Computed values

CoCu₂ (space group P3̄m1, #164), same cell size and shape as PtCu₂ | PBE | wavenumber of the lowest-lying optical phonon at the Brillouin zone centre (negative if imaginary): 89.77 cm-1
TiSiC₂ (space group P3m1, #156), (0001) plane strained biaxially by +1% | r2SCAN | cell volume per atom: 12 Å3/atom
Sb₄S₃Se₃, two-dimensional (2D) nanosheet, biaxial strain ε_∥ = +1% | r2SCAN | theoretical band gap: 1.2 eV
AuBiBr4 (space group Cmmm) | LDA | theoretical lowest direct band-gap energy E_dir: 0.526 eV
Li₂HfWO₆ (space group P4/m, #83) | PET-MAD-S 1.6 (machine-learned potential) | cell volume per atom: 12 Å3/atom
In₄Al₂P₃As₃ (space group Pmm2, #25), (001) plane strained biaxially by -3% | HSE06@PBE | theoretical lowest direct band-gap energy E_dir: 1.411 eV
ScB2N3 (space group Cmcm) | rev-vdW-DF2 | theoretical band gap: 0.3 eV
Sc₃GaAlN₅ (space group I4mm, #107), (001) plane strained biaxially by -0.75% | MACE-MPA-0+D3(BJ) (machine-learned potential) | cell volume per atom: 10 Å3/atom
CsMnCl₃ (space group R3̄m, #166), uniaxial strain ε = +3% along [11̄00] | PBEsol (remark: not the ground state) | conduction-band effective mass: 1.46 m_0
NaVO₂ (space group C2/m, #12) | PBE | cell volume per atom: 11 Å3/atom
ZrMoCN (space group R3m, #160) | LDA | stiffness matrix element C13: 204.0 GPa | stiffness matrix element C33: 493.4 GPa | stiffness matrix element C44: 200.8 GPa | Poisson's ratio (Voigt–Reuss–Hill average): 0.262 | polycrystalline longitudinal elastic wave velocity v_l: 8.204 km/s | polycrystalline shear wave velocity: 4.662 km/s
Ni₈In₃Bi (space group P6̄m2, #187), P = 6 GPa | SevenNet-0 (machine-learned potential) | cell volume per atom: 14 Å3/atom